Simulation summary

| compound | case | functional | remark | shortest Cl_ads–Sr_surf bond distance [Å] | shortest Si_ads–O_surf bond distance [Å] | largest change in Si–Cl bond distance upon adsorption [Å] |
|---|---|---|---|---|---|---|
| SiCl₄ adsorption on the bare tetragonal-phase SrTiO₃(001) slab, SrO termination | adsorbed as the whole molecule, 0.83 per square nanometre | r2SCAN+rVV10 | the real surface's reconstruction is left out; a bond of the surface opens | 2.97 | 1.60 | 0.192 |